{"compound": "Mo (110) on a Nb2O5 (111) substrate", "method": "r²SCAN+rVV10", "remark": "this method failed a lab check: a work of adhesion's change between two substrates", "work of separation [J m⁻²]": 1.96, "work of adhesion (capped at twice the metal surface energy) [J m⁻²]": 1.96, "angle of contact [deg]": 115}
{"compound": "β-(InxGa1−x)2O3 (x = 0.125)/β-(AlxGa1−x)2O3 (x = 0.375) heterojunction, strained to β-Ga2O3 (−201)", "method": "a dielectric-dependent hybrid with spin–orbit coupling", "conduction band lineup (β-Al0.75Ga1.25O3 measured from β-In0.25Ga1.75O3) [eV]": 0.618, "calculated band gap Eg of β-In0.25Ga1.75O3 [eV]": 4.87, "calculated band gap Eg of β-Al0.75Ga1.25O3 [eV]": 5.73}
{"compound": "Si (110) covered by Mo3Si", "method": "r2SCAN meta-GGA", "interface energy per unit area [J m⁻²]": 1.28}
{"compound": "I4mm Pb2ZrTiO6(110) [perovskite (100)] on P42/nmc ZrO2(001)", "method": "r²SCAN+rVV10 with HSE06 band edges", "valence band lineup (Pb2ZrTiO6 measured from ZrO2) [eV]": 1.56}
{"compound": "cubic Ir3Ge7 (100) on L-Mg2NF (001)", "method": "r²SCAN+rVV10", "remark": "this method failed a lab check: work of separation", "work of separation [J m⁻²]": 1.12}
{"compound": "a-ZrO2 covered by Ni3Be", "method": "r2SCAN meta-GGA", "remark": "a learned potential made the glass", "Φm,vac (separated metal slab) [eV]": 4.40, "work per unit area to separate the interface without relaxation [J m⁻²]": 2.37}
{"compound": "tetragonal NbPd3 (112) on orthorhombic LaFeO3 (110)", "method": "r²SCAN+rVV10", "remark": "this method failed a lab check: work of separation", "work of separation [J m⁻²]": 2.08}
{"compound": "Fm-3m LiH(100) on P4/nmm CaHCl(001), fit 2", "method": "r²SCAN+rVV10", "work of separation [J m⁻²]": 0.223, "shortest interatomic distance across the interface [Å]": 2.87, "interface dipole potential step ΔV [eV]": 0.256}
{"compound": "Fm-3m Ag(110) on Pm-3m Sr3BiN(110)", "method": "r²SCAN+rVV10", "remark": "this method failed a lab check: work of separation", "work of separation [J m⁻²]": 1.30}
{"compound": "hexagonal MoSe2 (0001) on orthorhombic InS (010)", "method": "r²SCAN+rVV10", "work of separation [J m⁻²]": 0.258, "shortest interatomic distance across the interface [Å]": 3.47, "interface dipole potential step ΔV [eV]": -0.154}
{"compound": "hexagonal TaSi2 (10-11) on hexagonal NbAu2 (10-10), lattice match 2", "method": "r²SCAN+rVV10", "work of separation [J m⁻²]": 4.63, "shortest interatomic distance across the interface [Å]": 2.50, "Φ(TaSi2) − Φ(NbAu2) [eV]": 0.565}
{"compound": "P63/mmc Re(10-10) on I4/mmm Bi2O2Se(112)", "method": "r²SCAN+rVV10", "shortest interatomic distance across the interface [Å]": 2.02, "interface dipole potential step ΔV [eV]": 0.987}
{"compound": "a-B0.7Y0.3O1.5/4H-SiC gate stack", "method": "r²SCAN with hybrid band edges", "remark": "a learned potential made the glass; this method failed a lab check: barrier for electrons", "conduction band offset (CBO, barrier for electrons) [eV]": 1.94}
{"compound": "rhombohedral ZnPtF6 (01-12)/orthorhombic Ag2GeO3 (010) heterostructure", "method": "r²SCAN+rVV10 with HSE06 band edges", "valence band lineup (ZnPtF6 measured from Ag2GeO3) [eV]": -2.57, "conduction band lineup (ZnPtF6 measured from Ag2GeO3) [eV]": 0.463}
{"compound": "ZnSe/AlAs on GaAs(110)", "expt.": "the interface of ZnSe with AlAs: valence band offset 0.4 eV (AlAs's edge is the higher)", "method": "HSE06 with spin–orbit coupling", "valence band lineup (ZnSe measured from AlAs) [eV]": -0.522, "calculated band gap Eg of ZnSe [eV]": 2.32, "calculated band gap Eg of AlAs [eV]": 1.97}
{"compound": "trigonal SrZn2P2 (10-11) on orthorhombic ScAlN2 (010) [wurtzite (10-10)]", "method": "r²SCAN+rVV10", "work of separation [J m⁻²]": 1.35, "shortest interatomic distance across the interface [Å]": 1.89, "interface dipole potential step ΔV [eV]": 0.839}
{"compound": "Fm-3m Pt(111) on I4/mmm NbGa3(101)", "method": "r²SCAN+rVV10", "work of separation [J m⁻²]": 4.30, "shortest interatomic distance across the interface [Å]": 2.33, "Φ(Pt) − Φ(NbGa3) [eV]": 1.32}
{"compound": "cubic BaTe (100) on monoclinic TaON (100)", "method": "r²SCAN+rVV10", "work of separation [J m⁻²]": 1.00, "shortest interatomic distance across the interface [Å]": 2.61, "interface dipole potential step ΔV [eV]": -1.29}
{"compound": "lanthanum copper silicide La3Cu4Si4", "space_group": "Immm, no. 71", "method": "r2SCAN meta-GGA", "volumetric mass density [g/cc]": 6.09, "energy relative to competing phases [meV/atom]": -6, "energy of cohesion [eV per atom]": 4.84, "density of states at the Fermi energy [per eV per atom]": 0.39}
{"compound": "hexagonal InN (0001)A on cubic HfO2 (111)", "method": "r²SCAN+rVV10", "work of separation [J m⁻²]": 0.954, "shortest interatomic distance across the interface [Å]": 1.49, "interface dipole potential step ΔV [eV]": 0.689}
{"compound": "tetragonal Cu2ZnGeSe4 (101)/rhombohedral MoS2 (0001) heterostructure", "method": "r²SCAN+rVV10 with HSE06 band edges", "valence band lineup (Cu2ZnGeSe4 measured from MoS2) [eV]": -0.0713, "conduction band lineup (Cu2ZnGeSe4 measured from MoS2) [eV]": -0.687}
{"compound": "orthorhombic CaTiO3 (010) on cubic Si (100), lattice match 2", "method": "r²SCAN+rVV10", "work of separation [J m⁻²]": 1.69, "shortest interatomic distance across the interface [Å]": 1.68, "interface dipole potential step ΔV [eV]": -2.70}
{"compound": "monolayer ZrNCl on Bi(0001)", "method": "r²SCAN+rVV10", "energy per unit area to separate the interface into unrelaxed slabs [J m⁻²]": 0.218, "interlayer distance [Å]": 3.43, "WF of the contact [eV]": 4.15, "vacuum level change (sheet-covered minus bare surface) [eV]": 0.597}
{"compound": "fcc Al (111) deposited on triclinic Nb2Se9 (010), lattice match 2", "method": "r²SCAN+rVV10 with HSE06 band edges", "remark": "this method failed a lab check: a barrier's change between two metals on one substrate", "n-type Schottky barrier height [eV]": 0.972, "p-type Schottky barrier height [eV]": 0.517}
{"compound": "cubic AgCl (100) on cubic Si (100), lattice match 2", "method": "r²SCAN+rVV10", "shortest interatomic distance across the interface [Å]": 2.14, "interface dipole potential step ΔV [eV]": -0.0567}
{"compound": "fcc Pd (111) on phase III KNO3 (11-20)", "method": "r²SCAN+rVV10", "shortest interatomic distance across the interface [Å]": 2.20, "interface dipole potential step ΔV [eV]": 1.33}
{"compound": "W (110) on a LiYF4 (101) substrate", "method": "r²SCAN+rVV10", "interfacial distance [Å]": 2.21}
{"compound": "bcc V (110) deposited on tetragonal Ba2SnO4 (001), lattice match 2", "method": "r²SCAN+rVV10 with HSE06 band edges", "remark": "this method failed a lab check: a barrier's change between two metals on one substrate", "n-type Schottky barrier height [eV]": 0.358, "p-type Schottky barrier height [eV]": 4.06}
{"compound": "cubic Ir (111) on trigonal GeO2 (10-11)", "method": "r²SCAN+rVV10", "shortest interatomic distance across the interface [Å]": 1.98}
{"compound": "I41/amd Mg2NF(001) on Fm-3m SrSe(100)", "method": "r²SCAN+rVV10 with HSE06 band edges", "valence band lineup (Mg2NF measured from SrSe) [eV]": 0.409, "conduction band lineup (Mg2NF measured from SrSe) [eV]": 1.14}
{"compound": "monoclinic HgCdO2 (100) on zircon-type YVO4 (100)", "method": "r²SCAN+rVV10", "work of separation [J m⁻²]": 1.14, "shortest interatomic distance across the interface [Å]": 2.35, "interface dipole potential step ΔV [eV]": -0.828}
{"compound": "a-HfO2 covered by Ca3Ba", "method": "r²SCAN with HSE06 band edges", "remark": "a learned potential made the glass; doubtful", "p-type Schottky barrier height [eV]": 4.58}